{"formula": "BiSbTe₃", "case": "two-dimensional structure, under an in-plane biaxial strain of -0.5%", "xc": "PBEsol+D3(BJ)", "VBM depth below vacuum [eV]": 4.94}
{"formula": "Ag₂RhRu", "sg": "P4/mmm", "xc": "r²SCAN", "remark": "doubtful: it includes the strain energy of another functional's geometry", "enthalpy of formation [eV atom⁻¹]": 0.70}